{"compound": "ZrTi2SnTe8", "space_group": "P2/m", "method": "PBE+D3(BJ)", "lowest zone-centre optic mode frequency (negative when imaginary) [cm^-1]": 37.70}